Computed values

According to r²SCAN, AgZnGaTe$_3$ [C222$_1$, orthorhombic] (carriers: holes, per-atom: 0.1) has a r2SCAN T$_c$ for p-type doping of 0.1 holes per atom of 0.0 K, a superconducting critical temperature T$_c$ at a hole doping of 0.1 per atom (anisotropic theory, r2SCAN) of 0.0 K, an e-ph coupling parameter for 0.1 doped holes per atom using the r²SCAN functional of 0.33 and a r2SCAN ω$_{ln}$ for hole doping of 0.1 per atom of 6.9 meV.
At the r²SCAN level, Rh$_3$Te$_8$ [R-3, rhombohedral] shows a formation energy of -0.39 eV per atom.